Compound	Space group	System	Functional	Remark	Result	experiment
beta-magnesium molybdate	C2/m, #12	Ga<sub>Mg</sub> defect (site 2 of 2), 25% Ga doping	HSE06	doubtful: differences from other cells or methods may come from unequal k-meshes, smearings or other settings	largest spin moment on one atom 0.459 μB	-
(0 1 0) monoclinic NaSnF<sub>2</sub>Br surface	P2<sub>1</sub>/m, #11	thickness t = 4.0 Å	r2SCAN	-	ionization energy 6.39 eV	-
ScTiNi	Pnma	(001) surface, 3.7 Å film	r2SCAN+rVV10	-	calculated band gap 0.00 eV	-
(1 1 0) monoclinic FeCoSb<sub>4</sub> surface	P2/m, #10	thickness t = 8.4 Å	HSEsol	doubtful	work function 4.63 eV	-
tetragonal YC2	I4/mmm	(001) surface, 9.2 Å film	r2SCAN	-	work function 4.25 eV	-
tetragonal Ca<sub>3</sub>MgAg<sub>2</sub>	P4/mmm, #123	V<sub>Ca</sub><sup>0</sup> defect (8-fold site), 24-atom supercell	HSE06	-	density of states within about 0.4 eV of the Fermi level 0.577 states/eV per atom	-
hexagonal GeSi<sub>2</sub>C<sub>2</sub>Sn	P6<sub>3</sub>mc, #186	V<sub>Ge</sub><sup>0</sup> defect, 36-atom supercell	r2SCAN	-	mean outward shift of the defect site's first shell of neighbours -0.381 Å; largest shift of a host atom 0.461 Å	-
orthorhombic Ba<sub>2</sub>Pd<sub>3</sub>As<sub>3</sub>	Immm, #71	V<sub>Ba</sub><sup>0</sup> defect (next to 6 As and 8 Pd), 32-atom supercell	r2SCAN	-	mean outward shift of the defect site's first shell of neighbours -0.045 Å; largest shift of a host atom 0.110 Å	-
tetragonal lithium hexafluoroplatinate(IV)	P4<sub>2</sub>/mnm, #136	(1 0 0)-oriented surface, thickness t = 4.6 Å	r2SCAN	-	calculated smallest direct gap 1.561 eV	-
(1 0 0) tetragonal CoAu<sub>8</sub> surface	I4/mmm, #139	thickness t = 4.3 Å	PBEsol	not the ground state	surface energy 1.31 J/m2	-
SmCoGe	-	(100) slab, approx. thickness 11 Å, Sn instead of the outermost Ge	PBEsol+DMFT	-	largest lasting moment of a d shell in the paramagnet 0.206 μB; largest instantaneous moment of a d shell 1.461 μB; mass enhancement of the quasiparticles 1.240	-
YB6	Pm-3m	Pb substituting for Y, 1 in 8	MS-PBEl	-	density of states within about 0.4 eV of the Fermi level 0.124 states/eV per atom	-
MgPSe3	-	Bi substituting for Se in a sheet, 1 in 24	SCAN+rVV10	-	net spin moment of the cell 1 μB; largest spin moment on one atom 0.341 μB	-
monoclinic Be<sub>2</sub>Hg<sub>8</sub>Se<sub>6</sub>TeS<sub>3</sub>	C2, #5	-	PBEsol	-	formation energy -0.25 eV/atom	-
Ca2GaAl2	C2/m	Li substituting for Ga, 1 in 6	rMS-RPBEl	doubtful: it includes the strain energy of another functional's geometry	substitution energy 1.14 eV	-
ZrPdNiSn	F-43m	-	HSE06	-	calculated band gap 0.00 eV	-
hexagonal Y<sub>8</sub>Te	P-62m, #189	V<sub>Y</sub><sup>0</sup> defect (13-fold site), supercell size: 27 atoms, chemical potential limit: Y-rich	HSE06	doubtful: it includes the strain energy of another functional's geometry	formation energy 2.32 eV	-
(1 0 1) tetragonal Hf<sub>4</sub>CuZn surface	P4/mcc, #124	thickness t = 5.9 Å	PBEsol	-	density of states within about 0.2 eV of the Fermi level 1.292 states/eV per atom	-
orthorhombic manganese monoboride	Cmcm, #63	-	PBEsol+DMFT	-	calculated band gap 0.00 eV	MnB (Pnma): band gap = 0 eV (a metal, no gap)
(1 1 0) tetragonal Y<sub>5</sub>PtTe<sub>4</sub> surface	I4/mmm, #139	thickness t = 6.0 Å	HSE06	-	calculated band gap 0.00 eV	-
tetragonal Mg<sub>4</sub>Zr<sub>5</sub>	I4/mmm, #139	-	HSE06	-	density of states within about 0.2 eV of the Fermi level 0.854 states/eV per atom	-
(11-20) rhombohedral Ga<sub>4</sub>N<sub>3</sub>P surface	R3m, #160	thickness t = 6.7 Å	r2SCAN	-	calculated smallest direct gap 1.254 eV	-
(0001) rhombohedral NbAu<sub>4</sub> surface	R-3m, #166	thickness t = 11.9 Å	BEEF-vdW	-	work function 5.14 eV	-
(0 0 1) orthorhombic Ti<sub>2</sub>IrRh surface	Cmcm, #63	thickness t = 8.5 Å	HSE06	doubtful: it includes the strain energy of another functional's geometry	surface energy 2.48 J/m2	-